{"compound": "amorphous In-Ga-Zn-O (In:Ga:Zn = 3:2:1)", "system": "O atom (neighbours Ga at 2.00 Å (which has 6 O), Zn at 2.02 Å (4 O), In at 2.19 Å (5 O), In at 2.35 Å (5 O)), defect-free, quenched sample 2", "method": "HSE06 ΔSCF on r²SCAN geometries", "remark": "not checked against measurements; a learned potential made the glass", "O 1s XPS binding energy shift vs. the mean over O atoms in the defect-free film [eV]": -0.52}
{"compound": "hexagonal La2O3", "system": "germanium substitutional on lanthanum (Ge_La), charge +1, atom: O with 5 La at 2.39 to 2.85 Å, 3.6 Å from the defect", "method": "HSE06 ΔSCF on r²SCAN geometries", "remark": "such values missed their lab check", "O 1s core-level shift relative to the same site in the perfect crystal [eV]": -0.20, "O 1s XPS chemical shift vs. the mean of all oxygen sites in the defect-free crystal [eV]": -0.47}